Calculated properties

Q: What does HISS + one-dimensional multiphonon theory with HSE06 coupling give for an oxygen vacancy in monoclinic HfO$_{2}$ (at the O site with 3 Hf neighbors (average distance 2.08 Å), spin moment 1 μB in the +1 charge state and 0 μB in the 0 charge state, with the 0 charge state in a metastable structure) (remark: other routes probably dominate; such values missed their lab check badly, and real capture can be far faster)?
A: The direct multiphonon capture cross-section at 300 K (electron capture at charge +1) is 1.5e-17 cm².